First-principles data

According to HSE06 (relaxed in HSE06), interstitial O in amorphous InGaZnO4 (cooled at 3 K/ps) (at a site where it rests at charge 0 as a peroxide ion, with O bonded to Ga at 1.98 Å, In at 2.39 Å, In at 2.48 Å, and O bonded to Zn at 2.09 Å, Zn at 2.12 Å, Ga at 2.13 Å) (remark: a learned potential made the glass; not checked against measurements, and a related check on crystals missed; one site in one model; includes a lasting rearrangement of the glass) has an effective electron–electron correlation energy U of -0.97 eV. According to r²SCAN+rVV10, polar orthorhombic HfO2 (space group 29) with cation-site Ca at 3.12% and compensating O vacancies on 1.56% of the O sublattice ((111) epitaxial film, biaxial strain of +2%, alloy modelled by one Hf31CaO63 SQS, spatially uniform switching by oxygen transit through the metal planes, via Pbcm) (remark: not checked against measurements) has a switching barrier E_b of 170.2 meV per formula unit, an energy difference between the reversed and initial states at fixed dopant positions of -1.3 meV per formula unit, a ferroelectric polarization P_s along c, half of the total reversal 2P_s of 70.1 μC/cm² and an out-of-plane spontaneous polarization of 39.8 μC/cm². At the ωB97M-V//ωB97X-D3(BJ) level, the gas-phase dissociative electron attachment e⁻ + AlMe2(NEtMe) → AlMe(NEtMe)⁻ + CH3 (remark: not checked against measurements) shows a thermochemical reaction threshold ΔE(0 K) of 2.62 eV. At the RPBE//rev-vdW-DF2 level, the reaction CCHC* → CHC* + C* on Ru(0001) precovered with 3.9 O per nm² (1.02 nm² cell) (remark: not checked against measurements) shows a reaction energy at infinite separation of the adsorbed species of 0.51 eV. At the r²SCAN with HSE06 band edges level, substitutional nickel on the carbon site (Ni_C) in 4H-SiC (Wyckoff 2a site with 4 Si neighbours, mean distance 1.89 Å, chemical potentials set to the elemental phases) (remark: not checked against measurements) shows a defect formation energy at mid-gap of 4.73 eV and a q minimizing the formation energy E_f(q) at E_F = E_g/2 above the VBM of 1 e. At the r²SCAN+rVV10 on rev-vdW-DF2 geometries level, an ordered monolayer of the phosphonic acid C12H27O3P (R-PO(OH)2 → RPO3H* + ½ H2, R = dodecyl) on bare Rh(111) (3.22 molecules per nm², 1 per cell) (remark: not checked against measurements) shows a ΔE_rxn per molecule (vs uncoated surface + gas, negative if favourable) of -2.64 eV and a substrate work function before coating of 5.26 eV. According to harmonic transition-state theory on r²SCAN+rVV10//rev-vdW-DF2, CH3CHCH2* → CH2CHCH2* + H* on Al/Ni-terminated NiAl(110) (remark: the same calculation in rev-vdW-DF2 missed its lab check on barriers) has a log10 of the forward rate constant in s⁻¹ at 200 °C of 3.2, a log10 of the forward rate constant in s⁻¹ at 300 °C of 4.9, a log10 of the forward rate constant in s⁻¹ at 400 °C of 6.1, a log10(k_rev/s⁻¹) at 300 °C, per site at unit coverages of 4.8 and a common logarithm of the reaction probability per molecule striking the surface from the gas at 300 °C of -7.6. According to r2SCAN meta-GGA, substitutional boron on the silicon site (B_Si) in α-quartz SiO2 [P3_221, No. 154] (charge state -1) (remark: such values missed their lab check) has an initial-state O 1s BE shift vs. the perfect crystal (avg. of 4 atoms, 1.5 Å from defect center) of -2.03 eV, an initial-state O 1s BE shift vs. the perfect crystal (avg. of 4 atoms, 3.5 Å from defect center) of -0.94 eV, an initial-state O 1s BE shift vs. the perfect crystal (avg. of 2 atoms, 3.7 Å from defect center) of -0.80 eV and an O 1s initial-state CLS (binding-energy scale, perfect-crystal reference) of one atom at a distance of 3.8 Å from the defect centre of -0.92 eV. At the rev-vdW-DF2 level, Co(0001) with adsorbed SiH2Cl2 and no other surface species or termination layer (coverage 1.19 per nm², reacted: split into SiCl2 (on Co) and 2 × H (on Co), 2 Si-H bonds opened) shows a minimum Si-Co distance between adsorbate Si and surface Co of 2.20 Å. At the transition-state theory on HSE06-D3(BJ)//r²SCAN+rVV10 level, the reaction N-H* + HBpin → N-B(pin)* + H2 (HBpin = pinacolborane) on amorphous Si3N4 with surface densities of 4.3 NH2 and 4.3 NH per nm² (1.16 nm² supercell, gas pressure 10 Pa) (remark: not checked against measurements; its edge-sharing tetrahedra may be unusually reactive; one patch of a glass that a learned potential made; the slab has a lower form) shows a lg(k_des/s⁻¹) for gaseous product desorption, T = 250 °C of 12.4. According to PBEsol + Landauer transport, the bcc Mo(110) / 4 atomic planes of bcc Ta(110) / CsCl-type NiAl(110) junction (bottom layer first, near-coincidence cell with 6, 6 and 4 surface unit cells, strain no more than 2.4%, twist angles between neighbouring crystals' close-packed directions θ_1 = 0°, θ_2 = 16°) (remark: the same calculation in r2SCAN missed its lab check on sharp joins of pure metals; an idealized interface; a layer is distorted or partly rebuilt) has a RA of 2.34 fΩ m², a mean electron reflectance for upward incidence from the lower Mo of 73.4 %, a mean electron reflection probability for incidence from the upper NiAl of 70.9 % and a Landauer conductance per unit area of 0.3084 ×10¹⁵ S/m². At the rev-vdW-DF2//r²SCAN+rVV10 level, the reaction O-H* + AlMe2Cl → O-AlMeCl* + CH4 (first ligand exchange) on amorphous Ta2O5 with 4.7 OH per nm² (1.27 nm² cell) (remark: not checked against measurements; one patch of a glass that a learned potential made; other bonds change too) shows an adsorption energy of the reactant before it reacts (negative values mean binding) of -2.06 eV. At the PBE0-D3(BJ)//ωB97X-D3(BJ) level, the gas-phase dissociative electron attachment e⁻ + GeCl(NH2) → GeCl + NH2⁻ (remark: not checked against measurements) shows a thermochemical reaction threshold ΔE(0 K) of 3.14 eV. At the r²SCAN on r²SCAN+rVV10 geometries level, a surface Mo atom (bonded to H and 10 Mo, and to 2 B of the adsorbate; level with the adsorbate-free surface's top heavy atom) beside reacted B2H6 (split into B2H5 (on Mo) and H (on Mo)) on bare (110)-oriented molybdenum surface (surface coverage 0.89 nm⁻²) (remark: other products may be lower) shows a ground-state Bader charge of Mo of 0.34 e and a final-state partial charge on Mo from Bader analysis, including the charge of the core hole of -0.15 e. At the r2SCAN meta-GGA level, an In atom (bonded to 5 O; to 6 O without the defect; 2.85 Å from the defect) at an O vacancy holding one H (charge +1; as H on metal; the missing O was bonded to 4 In and 1 Zn; nearest metals Zn at 1.9 Å, In at 2.4 Å, In at 2.6 Å, In at 2.8 Å and In at 2.8 Å) in a-In-Zn-O (cation ratio In:Zn = 5:1) (remark: not checked against measurements; a learned potential made the glass; without the cell's charged background, about 0.2 eV higher per unit of positive charge; with the core hole its sign may differ) shows an In 1s BE shift (initial state only) vs. mean In BE of the defect-free film of 0.65 eV and an initial-state ΔBE(In 1s) vs. the same atom without the defect of 0.55 eV. According to transition-state theory on r²SCAN-D4//PBE0-D3(BJ), the gas-phase reaction MoCpMe(CO)3 + H2 → MoCpH(CO)3 + CH4 (remark: not checked against measurements; oxidative addition wasn't searched) has a base-10 logarithm of the per-molecule reaction rate in s⁻¹ at 200 °C and p(co-reactant) = 100 Pa of -15.3, a base-10 logarithm of the per-molecule reaction rate in s⁻¹ at 300 °C and p(co-reactant) = 100 Pa of -11.8 and a base-10 logarithm of the per-molecule reaction rate in s⁻¹ at 400 °C and p(co-reactant) = 100 Pa of -9.4.